Simulation summary

## an isolated pair of neutral He and Ag atoms, lowest electronic state found, spin-unrestricted
scalar-relativistic r2SCAN results
2M_S at R = 1.3 Å: 1
2M_S at R = 1.4 Å: 1
2M_S at R = 1.5 Å: 1
2M_S at R = 1.6 Å: 1
2M_S at R = 1.8 Å: 1
2M_S at R = 2 Å: 1

## initially bare Cu(111), then modified (added F: 4.6 per nm²), recoil ejection of CuF from the surface, kick along the outward normal to the group CuF as a whole with ligands that it shared with its neighbours, which has 9 Cu-Cu and 2 F-Cu bonds to the surface and whose Cu lies 1.45 Å below the highest atom, 0.66 nm² cell at 0 K, one trajectory after a recoil of 5.387 eV
r2SCAN molecular dynamics results
remark: may be off, as the trajectory didn't conserve energy well
change in potential energy ΔU at t = 155.03 fs: 4.46 eV

## atomic F adsorbed on hydroxylated bixbyite In2O3(111), with 3.4 bridging OH per nm², coverage 0.56 per nm²
RPBE-D3//r2SCAN+rVV10 results
remark: not checked against measurements; the gap nearly closes, so it's sensitive to the cell and method
adsorption energy E_ads (negative = exothermic): -2.27 eV
adsorption energy per half F2 molecule consumed, free F2 as reference: -1.29 eV

## bare (0001)-oriented cobalt surface, ordered monolayer of the thiol C11H24S (R-SH → RS* + ½ H2, R = undecyl), packing density 4.76 molecules/nm², 1 per supercell
BEEF-vdW on rev-vdW-DF2 geometries results
remark: not checked against measurements
reaction energy per molecule relative to the uncoated surface and gas-phase molecules (negative = favorable): -1.85 eV
φ (uncoated substrate): 5.13 eV